Simulation summary

We ran r2SCAN+rVV10 on wurtzite AlN doped with 16.7% Sc on the cation sites (σ = 0, single SQS configuration, Al40Sc8N48) and found that its c-axis longitudinal speed of sound under open-circuit conditions is 9.89 km s⁻¹.
When germanium-doped wurtzite Al0.75Sc0.25N (6.25% of the cation sites) with 2.08% compensating cation vacancies (σ = 0, single SQS configuration, Al32Sc12Ge3N48) is calculated with HSE06, the c-axis longitudinal speed of sound under open-circuit conditions is 9.01 km s⁻¹.